A Ga atom (neighbours O at 1.83, 1.85, 1.89 and 1.97 Å; nearest metal Ga at 2.99 Å; 4.15 Å from the defect) at an O vacancy holding one H (charge 0; as H on metal; the missing O was bonded to 1 In and 2 Ga; nearest metals Ga at 1.9 Å, In at 2.2 Å, Ga at 2.3 Å, Ga at 3.1 Å and Ga at 3.5 Å) in amorphous indium-gallium oxide (1:5 In:Ga) was studied in HSE06 on r2SCAN geometries (remark: a learned potential made the glass; this form is never the stable one in HSE06), where its local s spin magnetization inside the PAW sphere equals 0.022 electrons, its p-projected spin density integrated over the atomic PAW sphere equals 0.030 electrons and its local d spin magnetization in the PAW sphere equals 0.010 electrons. Within LAK on r2SCAN geometries, an O atom (neighbours Ga at 1.85 Å (which has 3 O), Ga at 1.90 Å (4 O), Zn at 2.07 Å (4 O); 3.34 Å from the defect) at an O vacancy holding one H (charge 0; as H on metal; the missing O was bonded to 2 In, 1 Ga and 1 Zn; nearest metals In at 1.9 Å, In at 2.5 Å, Zn at 2.6 Å, Ga at 2.9 Å and Zn at 3.4 Å) in low-density a-InGaZnO4 model with ρ = 4.75 g·cm⁻³ (remark: a learned potential made the glass; it may ionize in a larger cell; this form is never the stable one in HSE06) is found to have a local s spin magnetization inside the PAW sphere of 0.010 electrons and a p-projected spin density integrated over the atomic PAW sphere of 0.050 electrons. Within DFT-r2SCAN, an O atom (neighbours Ga at 1.80 Å (which has 4 O), Ga at 1.85 Å (4 O), Zn at 1.97 Å (4 O); 2.37 Å from the defect) at an O vacancy (charge +1; the missing O was bonded to 2 Ga and 1 Zn; nearest metals Ga at 1.7 Å, Zn at 2.3 Å, Ga at 3.1 Å, Ga at 3.3 Å and Ga at 3.4 Å) in amorphous Ga-Zn oxide (Ga:Zn = 2:1) (remark: a learned potential made the glass; it may ionize in a larger cell; this form is never the stable one in HSE06) is found to have a local s spin magnetization inside the PAW sphere of 0.010 electrons and a p-projected spin density integrated over the atomic PAW sphere of 0.053 electrons. An In atom (neighbours O at 2.01, 2.05, 2.07 and 2.08 Å; nearest metal Ga at 3.16 Å; 3.41 Å from the defect) at an O vacancy holding one H (charge 0; as H on metal; the missing O was bonded to 3 Ga; nearest metals Ga at 1.8 Å, Ga at 2.1 Å, Ga at 2.3 Å, Zn at 2.8 Å and Ga at 3.1 Å) in amorphous mixed oxide of indium, gallium and zinc in the atomic proportions 1:4:1 was studied in LAK on r2SCAN geometries (remark: a learned potential made the glass; this form is never the stable one in HSE06), where its local s spin magnetization inside the PAW sphere equals 0.004 electrons, its p-projected spin density integrated over the atomic PAW sphere equals 0.001 electrons and its local d spin magnetization in the PAW sphere equals 0.000 electrons. An H atom (neighbours Ga at 1.58 Å (which has 3 O); nearest O at 2.70 and 2.71 Å) at an O vacancy holding one H (charge 0; as H on metal; the missing O was bonded to 2 Ga and 1 Zn; nearest metals Ga at 1.7 Å, Ga at 2.0 Å, Zn at 2.1 Å, Zn at 2.5 Å and Zn at 3.4 Å) in amorphous gallium-zinc oxide (1:2 Ga:Zn) was studied in HSE06 on r2SCAN geometries (remark: a learned potential made the glass; this form is never the stable one in HSE06), where its local s spin magnetization inside the PAW sphere equals 0.019 electrons. Within LAK on r2SCAN geometries, an In atom (neighbours O at 2.14, 2.17, 2.18 and 2.18 Å; H at 2.38 Å; nearest metal Zn at 2.75 Å; 2.02 Å from the defect) with the most spin in its sphere at an O vacancy holding one H (charge 0; as H on metal; the missing O was bonded to 3 In and 1 Zn; nearest metals Zn at 1.9 Å, In at 2.0 Å, In at 2.3 Å, In at 2.6 Å and Zn at 3.7 Å) in amorphous mixed oxide of indium, gallium and zinc in the atomic proportions 1:1:2 (remark: a learned potential made the glass; it may ionize in a larger cell; this form is never the stable one in HSE06) is found to have a local s spin magnetization inside the PAW sphere of 0.164 electrons, a p-projected spin density integrated over the atomic PAW sphere of 0.068 electrons and a local d spin magnetization in the PAW sphere of 0.000 electrons. Within DFT-r2SCAN, a Zn atom (neighbours O at 2.00, 2.01 and 2.03 Å; H at 1.62 Å; nearest metal Ga at 2.77 Å; 1.59 Å from the defect) at an O vacancy holding one H (charge 0; as H on metal; the missing O was bonded to 1 Ga and 2 Zn; nearest metals Zn at 1.6 Å, Ga at 1.9 Å, Zn at 1.9 Å, Ga at 3.3 Å and Ga at 3.4 Å) in amorphous gallium-zinc oxide (1:1 Ga:Zn) (remark: a learned potential made the glass; this form is never the stable one in HSE06) is found to have a local s spin magnetization inside the PAW sphere of -0.004 electrons, a p-projected spin density integrated over the atomic PAW sphere of 0.013 electrons and a local d spin magnetization in the PAW sphere of 0.030 electrons. An O atom (neighbours Ga at 1.92 Å (which has 4 O), Zn at 1.98 Å (4 O), In at 2.13 Å (5 O), Ga at 2.17 Å (5 O); 2.05 Å from the defect) at an O vacancy with one H 3.4 Å away (charge 0; as H on metal; the missing O was bonded to 2 In and 2 Ga; the metals nearest to the vacant site are In at 2.2 Å, In at 2.3 Å, Zn at 2.4 Å, In at 2.7 Å and Ga at 3.2 Å) in amorphous mixed oxide of indium, gallium and zinc in the atomic proportions 2:3:1 was studied in HSE06 on r2SCAN geometries (remark: a learned potential made the glass; this form is never the stable one in HSE06), where its local s spin magnetization inside the PAW sphere equals 0.006 electrons and its p-projected spin density integrated over the atomic PAW sphere equals 0.026 electrons. An O atom (neighbours Zn at 1.96 Å (which has 3 O), Zn at 1.99 Å (4 O), Zn at 2.00 Å (4 O), Zn at 2.01 Å (4 O); 2.19 Å from the defect) at an O vacancy holding one H (charge 0; as H on metal; the missing O was bonded to 4 Zn; nearest metals Zn at 1.8 Å, Zn at 1.9 Å, Zn at 2.1 Å, Zn at 2.4 Å and Zn at 3.6 Å) in amorphous gallium-zinc oxide (1:5 Ga:Zn) was studied in LAK on r2SCAN geometries (remark: a learned potential made the glass; this form is never the stable one in HSE06), where its local s spin magnetization inside the PAW sphere equals 0.008 electrons and its p-projected spin density integrated over the atomic PAW sphere equals 0.060 electrons. Within HSE06 on r2SCAN geometries, an O atom (neighbours Ga at 1.83 Å (which has 4 O), Ga at 1.91 Å (5 O), Ga at 2.05 Å (5 O); 2.73 Å from the defect) at an O vacancy holding one H (charge 0; as H on metal; the missing O was bonded to 4 Ga; nearest metals Ga at 1.7 Å, Ga at 2.2 Å, Ga at 2.2 Å, Ga at 2.3 Å and Ga at 3.4 Å) in a-Ga2O3 (remark: a learned potential made the glass; this form is never the stable one in HSE06) is found to have a local s spin magnetization inside the PAW sphere of 0.010 electrons and a p-projected spin density integrated over the atomic PAW sphere of 0.039 electrons. A Ga atom (neighbours O at 1.79, 1.83 and 1.84 Å; nearest metal Ga at 2.75 Å; 2.03 Å from the defect) at an O vacancy holding one H (charge 0; as H on metal; the missing O was bonded to 1 In and 2 Ga; nearest metals Ga at 2.0 Å, Ga at 2.3 Å, In at 2.4 Å, In at 2.7 Å and In at 3.5 Å) in amorphous indium-gallium oxide (1:1 In:Ga) was studied in DFT-r2SCAN (remark: a learned potential made the glass; this form is never the stable one in HSE06), where its local s spin magnetization inside the PAW sphere equals 0.035 electrons, its p-projected spin density integrated over the atomic PAW sphere equals 0.068 electrons and its local d spin magnetization in the PAW sphere equals 0.018 electrons. An O atom (neighbours Zn at 2.01 Å (which has 4 O), In at 2.16 Å (5 O), In at 2.23 Å (5 O), In at 2.31 Å (6 O); 2.75 Å from the defect) at an O vacancy with one H 2.3 Å away (charge 0; as H on metal; the missing O was bonded to 4 In; the metals nearest to the vacant site are In at 1.9 Å, In at 2.3 Å, In at 2.6 Å, In at 2.8 Å and In at 3.5 Å) in amorphous mixed oxide of indium, gallium and zinc in the atomic proportions 2:1:1 was studied in HSE06 on r2SCAN geometries (remark: a learned potential made the glass; this form is never the stable one in HSE06), where its local s spin magnetization inside the PAW sphere equals 0.004 electrons and its p-projected spin density integrated over the atomic PAW sphere equals 0.025 electrons.